Computed values

compound; symmetry; system; functional; remark; result
Ca-doped wurtzite ZnO with Ca on 16.7% of cation sites; -; 0 GPa, Zn₄₀Ca₈O₄₈ quasirandom supercell, single configuration, one polar domain; DFT (PBEsol); not checked against measurements; "stiffness coefficient C11 180 GPa; stiffness coefficient C12 114 GPa; stiffness coefficient C13 103 GPa; stiffness coefficient C33 158 GPa; stiffness coefficient C44 34 GPa"
CH₂CHCHC* dissociation to CHCHCHC* + H* at the (0001) surface of ruthenium; -; -; harmonic transition-state theory on r2SCAN+rVV10//rev-vdW-DF2; the same calculation in rev-vdW-DF2 missed its lab check on barriers; "log10 of the rate constant of the forward reaction in s⁻¹ at 200 °C 11.4; log10 of the rate constant of the forward reaction in s⁻¹ at 300 °C 11.6; log10 of the rate constant of the forward reaction in s⁻¹ at 400 °C 11.8; log10 of the backward rate constant in site⁻¹ s⁻¹ at 300 °C and unit coverages 5.9"
amorphous 2:1:1 indium-gallium-zinc oxide; -; O atom (bonded to 1 In and 2 Ga at 1.83 to 2.12 Å), undefected host, quenched structure no. 4; r2SCAN with semicore states; "such values missed their lab check; a learned potential made the glass"; ¹⁷O quadrupolar coupling constant C_Q 3.97 MHz
PH3 adsorbed on a free monolayer of MoS2, with one top S in 16 missing; -; coverage 0.72 per nm², intact; rev-vdW-DF2//r2SCAN+rVV10; not checked against measurements; adsorbate binding energy Eb (more negative = stronger binding) -0.24 eV
a-Si₃N₄ with 4.3 F/nm² and 4.3 NH/nm²; -; tricarbonyl(trimethylenemethane)ruthenium adsorbed, 1.16 nm² of surface per supercell; optB88-vdW//r2SCAN+rVV10; "not checked against measurements; one patch of a glass that a learned potential made; the slab has a lower form"; E_ads of the molecule (negative = bound) -0.82 eV
YAG (YAG); Ia3̄d; molybdenum interstitial (Moᵢ); r2SCAN meta-GGA; "the spin is unsure; a lower state may be missing"; "number of singly occupied orbitals in the +6 charge state 0.0; number of singly occupied orbitals in the +5 charge state 1; number of singly occupied orbitals in the +4 charge state 2; number of singly occupied orbitals in the +3 charge state 3; number of singly occupied orbitals in the +2 charge state 2; number of singly occupied orbitals in the +1 charge state 1"
amorphous HfO₂ with 7.5 HCl nm⁻² adsorbed on the clean surface; -; reaction HCl(g) → HCl(surface, split or whole), periodic surface cell, 1.20 nm² in area; rev-vdW-DF2//r2SCAN+rVV10; "not checked against measurements; a rebuilt layer, which a real surface needn't reach; one patch of a glass that a learned potential made"; "average reaction energy from zero to this coverage -1.19 eV; mean energy of reaction for raising the coverage from 5.0 per nm² to this value -0.56 eV"
single W-for-Ni substitution 0.2 Å under the mixed Al–Ni termination of NiAl(110); -; -; BEEF-vdW on rescaled rev-vdW-DF2 geometries; the same calculation in rev-vdW-DF2 missed its lab check on pure metals; "W-for-Ni substitutional energy E_subst (reference states: pure solid W, pure ferromagnetic solid Ni) 2.48 eV; energy of segregation from the corresponding site 4.2 Å deep to this site (negative if favorable) 0.10 eV"
CCHCHCHCC* + O* → CCCHCHCC* + OH* on Mo(111); -; -; harmonic transition-state theory on rev-vdW-DF2; this method missed its lab check on barriers; "lg(kf/s⁻¹) at 200 °C, site-normalised, unit coverages 0.1; lg(kf/s⁻¹) at 300 °C, site-normalised, unit coverages 2.4; lg(kf/s⁻¹) at 400 °C, site-normalised, unit coverages 4.0; log10 of the backward rate constant in site⁻¹ s⁻¹ at 300 °C and unit coverages 2.2"
dissociative electron attachment to gas-phase Ni(CO)₃(NH₃) producing Ni(CO)₃⁻ and NH₃; -; -; PBE0-D3(BJ)//ωB97X-D3(BJ); not checked against measurements; thermodynamic threshold (T = 0 K) -0.60 eV
Si(001)-(2×1)-H surface; -; "reaction Sn (second layer) + Si (top layer) → Sn (top layer) + Si (second layer) (direct exchange between the top two layers; the two bonded atoms swap places directly, with no adatom or vacancy to help), slab model with a 2.36 nm² lateral cell"; transition-state theory on HSE06-D3(BJ)//r2SCAN+rVV10; not checked against measurements; "log k (base 10, s⁻¹), 400 °C -9.0; log k (base 10, s⁻¹), 600 °C -3.7; log k (base 10, s⁻¹), 800 °C -0.3; log k (base 10, s⁻¹), 1000 °C 1.9"
H adsorbed on Si(100)-(2×1):Br, one Br per dimer atom; -; at an adsorbate coverage of 0.85 per square nanometre; r2SCAN+rVV10; a bond of the surface opens; "total Bader charge summed over the adsorbate atoms, net of nuclear charge -0.67 e; vacuum level shift ΔE_vac due to adsorption -0.06 eV; unsigned net spin moment of the adsorbate by Hirshfeld population analysis 0.01 μB"
cobalt disilicide; Fm3̄m; randomly distributed substitutional C on Si sites, concentration 4% on the silicon sublattice, 2.9 per 100 sites overall; LDA on PBEsol geometries; many defects may have changed form on relaxing; density of states at the Fermi level 0.32 states/(eV atom)
4H-silicon carbide; -; hydrogen interstitial neighboring phosphorus at the silicon position (Hᵢ–P_Si), 4H polytype, charge 0, Cs symmetry, local vibrational mode: the 4th highest of 5, mostly of atoms other than the defect's H and P, in a phonon gap; r2SCAN meta-GGA; -; "maximum kinetic energy distribution (KED) fraction among the 3 carbon atoms 1.84 Å from the defect's phosphorus 0.44; mode KE fraction on one C at 1.84 Å from defect P (2nd highest of 3 values) 0.10; mode KE fraction on one C at 1.84 Å from defect P (3rd highest of 3 values) 0.05; fractional contribution to the mode kinetic energy from a Si neighbour 1.87 Å away from the H of the defect 0.04; fractional contribution to the mode kinetic energy from a C neighbour 1.98 Å away from the P of the defect 0.04"
appearance of F⁺ from gaseous RuOF under electron impact (co-products: RuO + 2 e⁻); -; -; PBE0-D3(BJ)//ωB97X-D3(BJ); "not checked against measurements; a ground state's spin is unsure"; thermodynamic threshold (T = 0 K) 21.84 eV
elementary step chain-C6* → CCCCC* + C* on NiSi₂(111) (Si termination); -; chain-C6: a chain of bare carbon atoms; harmonic transition-state theory on r2SCAN+rVV10//rev-vdW-DF2; "the same calculation in rev-vdW-DF2 missed its lab check on barriers; the surface itself rearranges; no saddle, and the path may rise further"; "log10 of the rate constant of the forward reaction in s⁻¹ at 200 °C -4.7; log10 of the rate constant of the forward reaction in s⁻¹ at 300 °C -1.1; log10 of the rate constant of the forward reaction in s⁻¹ at 400 °C 1.4; log10 of the backward rate constant in site⁻¹ s⁻¹ at 300 °C and unit coverages 13.1"